Simulation summary

Task: estimate the EAM (force field) result for Ta3W2Ti (P3m1) (remark: without LO-TO splitting).
Answer: maximum zone-center phonon frequency (no LO-TO splitting) 255 1/cm

Q: What does r2SCAN give for TeSe2 (P41212) (remark: without LO-TO splitting)?
A: The maximum zone-center phonon frequency (no LO-TO splitting) is 206 1/cm.

Task: estimate the PET-OMAD-S (machine-learned potential) result for Al5As2Sb3 (Imm2) (remark: without LO-TO splitting).
Answer: maximum zone-center phonon frequency (no LO-TO splitting) 344 1/cm

Task: estimate the PET-OMat-S (machine-learned potential) result for SrMgAu2 (P4/mmm) (remark: without LO-TO splitting).
Answer: maximum zone-center phonon frequency (no LO-TO splitting) 188 1/cm